First-principles data

Task: estimate the HSE12s result for Al8P3Sb5 [P3m1].
Answer: calculated band gap 0.64 eV

Q: What does MS2 give for TaZnTl2 [P4/mmm]?
A: The density of states within about 0.2 eV of the Fermi level is 0.652 states/eV per atom and the mean Fermi velocity is 4.916 10⁵ m/s.

Q: What does HSE06 hybrid DFT give for Sc3Ag3Te2Se4 [C2/m]?
A: The calculated band gap is 1.30 eV.

Task: estimate the optB88-vdW result for Nb2V2C3N [R-3m].
Answer: density of states within about 0.2 eV of the Fermi level 0.412 states/eV per atom

Task: estimate the rev-vdW-DF2 result for SnGe4Se4Te [R3m].
Answer: energy of formation -0.25 eV/atom

Q: What does r2SCAN meta-GGA give for ZrPtGe [Pnma] (biaxial ε_∥ = -1%, (001) plane)?
A: The longest distance from Ge to its first shell of neighbours is 2.879 Å and the strain normal to the (001) plane is 0.778 %.

Task: estimate the HSE06+D3 result for InAl3S4 [P63mc] (biaxial ε_∥ = +1%, (0001) plane).
Answer: volume 23.5 Å³/atom

Task: estimate the optB88-vdW result for rammelsbergite (NiAs2) [Pnnm] (+2.25% biaxial strain in the (001) plane).
Answer: density of states within about 0.2 eV of the Fermi level 0.420 states/eV per atom

Q: What does DD-RSH-CAM give for PtHgF6 [R-3] (-1.6% [0001] uniaxial strain)?
A: The calculated band gap is 6.14 eV.

Q: What does MACE-MPA-0 (machine-learned potential) give for MnNi2Li [Fm-3m]?
A: The shear modulus (Hill average) is 47.44 GPa, the Young's modulus (Hill average) is 123.9 GPa, the elastic constant C11 is 128.2 GPa, the elastic constant C12 is 95.70 GPa, the elastic constant C44 is 93.62 GPa and the Poisson's ratio (Hill average) is 0.306.

Task: estimate the GGA-PBEsol result for GdNbO4 [I41/a] (biaxial ε_∥ = +1.2%, (001) plane).
Answer: net moment 1.17 μB/atom

Task: estimate the r2SCAN meta-GGA result for CuAu5In2 [Pmm2] (biaxial ε_∥ = +2%, (010) plane).
Answer: calculated band gap 0.00 eV